At the DFT (PBEsol) level, rutile TiO2 with 1 Mg for Ti and 2 Sb for Ti in 8 formula units (lowest arrangement found, stress-free, space group Imm2, the ideal rutile cell's axes a ≤ b, single domain at 0 K and fixed strain) (remark: the same calculation in r2SCAN+rVV10 missed its lab check; a very soft mode makes the permittivity uncertain along one axis; functionals disagree over twofold along one direction; the cell is polar, so this may be a frozen ferroelectric's response; its symmetry isn't settled; undoped rutile TiO2 comes out much too soft) shows a lower bound on the mean static permittivity of 290, a lower bound on the static permittivity along a of 420, a lower bound on the static permittivity along b of 420 and a static permittivity along c of 34.3. At the r2SCAN+rVV10 with PBEsol's Born charges and ε∞ level, perovskite SrTiO3 ((111) film at 0% biaxial strain, space group R3c, pseudocubic axes a ≤ b ≤ c, single domain at 0 K and fixed strain) (remark: this method missed its lab check; functionals disagree over twofold along one direction; functionals disagree on whether it's polar; the cell is polar, so this may be a frozen ferroelectric's response; its symmetry isn't settled; omits the quantum motion that keeps real SrTiO3 non-polar) shows a lower bound on the mean static permittivity of 410, a static permittivity normal to the film of 341, a lower bound on the static permittivity along a of 470, a lower bound on the static permittivity along b of 380 and a lower bound on the static permittivity along c of 380.